We ran r2SCAN on an O atom (bonded to 3 In at 2.12 to 2.18 Å) in a-In-Ga-O (cation ratio In:Ga = 2:1) (defect-free quenched configuration #8) (remark: such values missed their lab check; a learned potential made the glass; the sign means little, as η is near 1) and found that its quadrupole coupling C_Q of ¹⁷O is -4.84 MHz and its field-gradient asymmetry η is 0.99.
We ran LAK on r2SCAN geometries on an O atom (bonded to 1 In, 1 Ga and 1 Zn; 3.10 Å from the defect) at interstitial H (charge +1; as a hydroxyl; nearest metals Zn at 2.4 Å, Ga at 2.6 Å, Zn at 2.6 Å, Zn at 2.7 Å and In at 2.8 Å) in amorphous oxide with a metal composition of In:Ga:Zn = 5:1:6 (remark: such values missed their lab check; a learned potential made the glass) and found that its quadrupole coupling C_Q of ¹⁷O is 4.29 MHz.
We ran HSE06 on r2SCAN geometries on an O atom (bonded to 4 Ga at 1.92 to 2.23 Å) in amorphous In-Ga oxide (In:Ga = 1:5) (defect-free, quenched sample 5) (remark: such values missed their lab check; a learned potential made the glass) and found that its quadrupole coupling C_Q of ¹⁷O is -2.59 MHz.
We ran r2SCAN on an O atom (bonded to 3 In and 1 Zn; 3.01 Å from the defect) at an O vacancy (charge +2; the missing O was bonded to 3 In and 1 Zn; nearest metals Zn at 2.0 Å, In at 2.4 Å, In at 2.5 Å, In at 2.6 Å and In at 3.3 Å) in a-In-Zn-O (cation ratio In:Zn = 2:1) (remark: such values missed their lab check; a learned potential made the glass) and found that its quadrupole coupling C_Q of ¹⁷O is -3.52 MHz and its field-gradient asymmetry η is 0.71.
We ran HSE06 on r2SCAN geometries on an O atom (bonded to 3 In; 2.39 Å from the defect) at interstitial H (charge -1; as H on metal; nearest metals Zn at 1.7 Å, In at 1.9 Å, In at 2.3 Å, In at 3.1 Å and In at 3.4 Å) in a-In-Zn-O (cation ratio In:Zn = 5:1) (remark: such values missed their lab check; a learned potential made the glass; usually not the lowest form at this charge) and found that its quadrupole coupling C_Q of ¹⁷O is 4.18 MHz.
We ran LAK on r2SCAN geometries on an O atom (bonded to 4 Zn; 2.94 Å from the defect) at an O vacancy holding one H (charge +1; as H on metal; the missing O was bonded to 1 Ga and 3 Zn; nearest metals Zn at 1.7 Å, Zn at 2.3 Å, Zn at 2.5 Å, Zn at 2.6 Å and Ga at 3.3 Å) in a-Ga-Zn-O (cation ratio Ga:Zn = 1:2) (remark: such values missed their lab check; a learned potential made the glass; includes a lasting rearrangement of the glass; the sign means little, as η is near 1) and found that its quadrupole coupling C_Q of ¹⁷O is 1.41 MHz.
When an O atom (bonded to 3 In at 2.07 to 2.18 Å) in In2O3 in the amorphous state (defect-free quenched configuration #5) is calculated with r2SCAN (remark: such values missed their lab check; a learned potential made the glass), the quadrupole coupling C_Q of ¹⁷O is 5.05 MHz and the field-gradient asymmetry η is 0.88.
When an O atom (bonded to 2 In and 1 Ga; 3.29 Å from the defect) at an O vacancy (charge 0; the missing O was bonded to 2 In and 1 Ga; nearest metals In at 1.9 Å, In at 2.1 Å, Ga at 2.1 Å, In at 3.4 Å and In at 3.5 Å) in a-In-Ga-O (cation ratio In:Ga = 3:1) is calculated with HSE06 on r2SCAN geometries (remark: such values missed their lab check; a learned potential made the glass; it may ionize in a larger cell), the quadrupole coupling C_Q of ¹⁷O is 4.18 MHz.
We ran LAK on r2SCAN geometries on an O atom (bonded to 3 In and 1 Zn; 3.49 Å from the defect) at an O vacancy holding one H (charge +1; as H on metal; the missing O was bonded to 2 In and 2 Zn; nearest metals Zn at 2.0 Å, In at 2.1 Å, Zn at 2.1 Å, In at 2.5 Å and Zn at 2.9 Å) in a-In-Zn-O (cation ratio In:Zn = 1:2) (remark: such values missed their lab check; a learned potential made the glass; the sign means little, as η is near 1) and found that its quadrupole coupling C_Q of ¹⁷O is -2.39 MHz.
We ran LAK on r2SCAN geometries on an O atom (bonded to 3 In and 1 Zn; 3.00 Å from the defect) at an O vacancy with one H 2.2 Å away (charge -1; as H on metal; the missing O was bonded to 1 In and 3 Zn; the metals nearest to the vacant site are Zn at 1.5 Å, In at 1.9 Å, Zn at 2.4 Å, Zn at 2.5 Å and Zn at 3.7 Å) in amorphous oxide with a metal composition of In:Ga:Zn = 2:1:2 (remark: such values missed their lab check; a learned potential made the glass; metals trap two of the electrons, and in HSE06 such forms are almost never as stable as charge +1) and found that its quadrupole coupling C_Q of ¹⁷O is 1.32 MHz.
We ran HSE06 on r2SCAN geometries on an O atom (bonded to 1 Ga and 2 Zn at 1.82 to 1.96 Å) in a-Ga-Zn-O (cation ratio Ga:Zn = 1:1) (defect-free quenched configuration #4) (remark: such values missed their lab check; a learned potential made the glass) and found that its quadrupole coupling C_Q of ¹⁷O is 5.33 MHz.
When an O atom (bonded to 2 In and 2 Ga; 2.86 Å from the defect) at interstitial H (charge -1; as H on metal; nearest metals In at 1.8 Å, In at 2.1 Å, Ga at 2.7 Å, In at 3.2 Å and Ga at 3.4 Å) in a-In-Ga-O (cation ratio In:Ga = 1:1) is calculated with HSE06 on r2SCAN geometries (remark: such values missed their lab check; a learned potential made the glass; usually not the lowest form at this charge; includes a lasting rearrangement of the glass; the sign means little, as η is near 1), the quadrupole coupling C_Q of ¹⁷O is 2.09 MHz.
When an O atom (bonded to 2 In and 1 Zn; 3.14 Å from the defect) at an O vacancy holding two H (charge 0; as two H on metals; the missing O was bonded to 3 In and 1 Ga; nearest metals Ga at 1.8 Å, In at 2.3 Å, In at 2.4 Å, In at 2.5 Å and In at 3.6 Å) in amorphous oxide with a metal composition of In:Ga:Zn = 10:1:1 is calculated with LAK on r2SCAN geometries (remark: such values missed their lab check; a learned potential made the glass; includes a lasting rearrangement of the glass), the quadrupole coupling C_Q of ¹⁷O is 4.22 MHz.
We ran r2SCAN on an O atom (bonded to 4 In; 2.68 Å from the defect) at an O vacancy with one H 3.9 Å away (charge +1; as H on metal; the missing O was bonded to 1 In and 3 Zn; the metals nearest to the vacant site are Zn at 2.0 Å, Zn at 2.1 Å, Zn at 2.4 Å, In at 2.5 Å and In at 3.0 Å) in amorphous oxide with a metal composition of In:Ga:Zn = 3:1:1 (remark: such values missed their lab check; a learned potential made the glass) and found that its quadrupole coupling C_Q of ¹⁷O is -2.30 MHz and its field-gradient asymmetry η is 0.35.
We ran LAK on r2SCAN geometries on an O atom (bonded to 1 In and 2 Ga; to 2 In and 2 Ga without the defect; 2.72 Å from the defect) at an O vacancy holding one H (charge -1; as H on metal; the missing O was bonded to 1 In, 1 Ga and 2 Zn; nearest metals Zn at 1.3 Å, Ga at 1.9 Å, Zn at 1.9 Å, In at 2.6 Å and Ga at 3.2 Å) in amorphous InGaZnO4 (cooled at 3 K/ps) (remark: such values missed their lab check; a learned potential made the glass; it may ionize in a larger cell; metals trap two of the electrons, and in HSE06 such forms are almost never as stable as charge +1) and found that its quadrupole coupling C_Q of ¹⁷O is -4.98 MHz.
When an O atom (bonded to 2 In and 1 Zn at 1.90 to 2.13 Å) in amorphous In-Zn oxide (In:Zn = 1:5) (defect-free, quenched sample 5) is calculated with HSE06 on r2SCAN geometries (remark: such values missed their lab check; a learned potential made the glass), the quadrupole coupling C_Q of ¹⁷O is 2.94 MHz.